DFT results

Within DFT (LDA), full-Heusler CrMn<sub>2</sub>Al is found to have a net moment of 0.24 μB/atom.

the cadmium manganese telluride CdMn<sub>5</sub>Te<sub>6</sub> (space group C2/m) was studied in WC, where its net moment equals 1.67 μB/atom.

Within PBE+U, the lithium manganese fluoride Li<sub>2</sub>MnF<sub>4</sub> (space group P4<sub>3</sub>22) is found to have a net moment of 0.00 μB/atom.

Within rVV10, the zirconium cobalt boride Zr<sub>2</sub>Co<sub>21</sub>B<sub>6</sub> (space group Fm-3m) is found to have a net moment of 0.67 μB/atom.

Within DFT (PBE), the manganese ruthenium silicide MnRu<sub>2</sub>Si (space group Fm-3m) (cell parameters taken from MnFe<sub>2</sub>Si) is found to have a net moment of 0.70 μB/atom.

ThFe2 (space group Fd-3m) (at 9 GPa) was studied in r2SCAN+rVV10, where its net moment equals 1.16 μB/atom.

MnCoSb<sub>2</sub>As<sub>2</sub> (space group Pm) was studied in DFT (PBE), where its net moment equals 0.34 μB/atom.

Sr2GaMnO5F (space group Pmmm) (+4.5% shear strain between [100] and [001]) was studied in PW91+U (remark: not the ground state), where its net moment equals 0.31 μB/atom.

Gd2Pt6Al2P (space group Amm2) was studied in PBE+U, where its net moment equals 0.00 μB/atom.

Within WC, L21 MnNi<sub>2</sub>Si is found to have a net moment of 0.91 μB/atom.

Within DFT (PBE), IrCoCuAl intermetallic (space group F-43m) is found to have a net moment of 0.28 μB/atom.

the bismuth vanadium telluride BiVTe<sub>4</sub> (space group P-6m2) was studied in PBE+D3(BJ), where its net moment equals 0.14 μB/atom.

Within DFT (r2SCAN), MnFe2Pd3 (space group Pmmm) (on the lattice of MnFe2Ni3) is found to have a net moment of 1.66 μB/atom.

the manganese tin nitride MnSnN<sub>2</sub> (space group P3m1) (-0.75% (0001) biaxial strain) was studied in DFT (LDA), where its net moment equals 0.54 μB/atom.

Within vdW-DF-C09, the bismuth ruthenium iron oxide Bi<sub>2</sub>RuFeO<sub>6</sub> (space group P4/mmm) (P = 8 GPa) is found to have a net moment of 0.45 μB/atom.

Within LAK, manganese germanium nitride (space group P3m1) (remark: not the ground state) is found to have a net moment of 1.14 μB/atom.

Within DFT (PBE), the cadmium manganese telluride CdMnTe<sub>2</sub> (space group P4/mmm) (remark: not the ground state) is found to have a net moment of 1.20 μB/atom.

In experiments on Ni (Fm-3m), the saturation moment per atom is 0.606 μB (at absolute zero). nickel (FM state) was studied in DFT (PBEsol), where its net moment equals 0.63 μB/atom.

TiCoNiAl (space group P4mm) was studied in DFT (PBEsol), where its net moment equals 0.00 μB/atom.

the rubidium zirconium iron arsenide RbZrFeAs<sub>2</sub> (space group I-4m2) (FM state) was studied in DFT (PBEsol), where its net moment equals 0.60 μB/atom.

Ca2FeMoBi4 (space group P-4m2) (at 1.5 GPa) was studied in DFT (PBE), where its net moment equals 0.32 μB/atom.

the bismuth vanadium sulfide BiVS<sub>4</sub> (space group P-6m2) (uniaxial strain ε = -2.4% along [1-100]) was studied in PBE+D3(BJ), where its net moment equals 0.13 μB/atom.

Within DFT (PBEsol), CrTiCN (space group P4/mmm) (uniaxial strain ε = -2% along [100]) (remark: not the ground state) is found to have a net moment of 0.48 μB/atom.

Within DFT (PBE), Fe<sub>5</sub>Co<sub>2</sub>In<sub>12</sub> intermetallic (space group P-1) is found to have a net moment of 0.69 μB/atom.